At the r2SCAN level, monoclinic BCTi₂ (C2/m) shows a ΔE_f of -0.94 eV/atom.

According to r²SCAN+rVV10, monoclinic C₂MgN₂Se₂ (C2/m) has a ΔE_f of -0.17 eV/atom.

At the HSE06 level, CaB3C4N (Pmm2) shows a ΔE_f of -0.50 eV/atom.

At the r2SCAN level, tetragonal TaTiZn (I4mm) shows a ΔE_f of -0.02 eV/atom.

According to r2SCAN, monoclinic C₄NNbTi₄ (C2/m) has a ΔE_f of -1.14 eV/atom.

When O12WY6 (R-3) is measured, the formation enthalpy is -6694 kJ/mol. At the HSE06 level, rhombohedral O₁₂WY₆ (R-3) shows a ΔE_f of -3.46 eV/atom.

At the r2SCAN level, hexagonal O₈W₃Zn₂ (P6₃mc) shows a ΔE_f of -1.98 eV/atom.

At the PBEsol level, orthorhombic CCr₃Ge (Cmcm) shows a ΔE_f of -0.13 eV/atom.

According to HSE06, calcite-type BGaO₃ has a ΔE_f of -2.23 eV/atom.

At the r2SCAN level, monoclinic CsF₄Lu (P2₁/c) shows a ΔE_f of -3.90 eV/atom.

According to r2SCAN, Suzuki-type Li6MgCl8 (Fm-3m) has a ΔE_f of -2.09 eV/atom.

According to r²SCAN+rVV10, trigonal PtSSe (P3m1) has a ΔE_f of -0.43 eV/atom.

At the r2SCAN level, tetragonal CdInLiMg (I4/mmm) shows a ΔE_f of -0.20 eV/atom.

According to r²SCAN+rVV10, monoclinic Br₄HgTl₂ (P2₁) has a ΔE_f of -0.76 eV/atom.

At the r2SCAN level, monoclinic Mo₈P₅ (Pm) shows a ΔE_f of -0.52 eV/atom.

According to r²SCAN+rVV10, orthorhombic Cl₅K₃Pd (Pnma) has a ΔE_f of -1.78 eV/atom.

According to r²SCAN+rVV10, wakefieldite (O₄VY) has a ΔE_f of -3.33 eV/atom.

At the r2SCAN level, orthorhombic Li₇PbRhSi (Amm2) shows a ΔE_f of -0.34 eV/atom.

According to r2SCAN, YAsSe (Pnma) has a ΔE_f of -1.66 eV/atom.

At the r²SCAN+rVV10 level, RbCrSCl (P4/nmm) shows a ΔE_f of -1.52 eV/atom.

At the r²SCAN+rVV10 level, rhombohedral MgO₃Zr (R3c) shows a ΔE_f of -3.44 eV/atom.

According to PBEsol, rhombohedral Ca₂GaRh₃ (R-3m) has a ΔE_f of -0.57 eV/atom.

According to r2SCAN, tetragonal H₂Mg₂Rh (I4/mmm) has a ΔE_f of -0.13 eV/atom.

At the r²SCAN+rVV10 level, hexagonal LaPtSb (P6₃/mmc) shows a ΔE_f of -1.32 eV/atom.

At the r2SCAN level, monoclinic AgAuLu₂O₄ (P2/m) shows a ΔE_f of -2.45 eV/atom.

According to r2SCAN, rhombohedral Dy₂Ga₃Pt₄ (R-3m) has a ΔE_f of -1.04 eV/atom.

According to r²SCAN+rVV10, cubic Ac₂CdSe₄ (Fd-3m) has a ΔE_f of -1.74 eV/atom.

At the r2SCAN level, orthorhombic NaO₉Rb₂Ta₃ (Amm2) (NM calculation) shows a ΔE_f of -2.85 eV/atom.

According to HSE06, trigonal O₆SbSiY (P312) has a ΔE_f of -2.57 eV/atom.

When SSn (Pnma) is measured, the formation enthalpy is -100 kJ/mol (298 K). At the optB86b-vdW level, TlI-type SSn shows a ΔE_f of -0.53 eV/atom.

According to r2SCAN, Sr2GeSiC6 (P-6m2) has a ΔE_f of -0.22 eV/atom.

According to r2SCAN, NaMgPO4 (P21/c) has a ΔE_f of -2.68 eV/atom.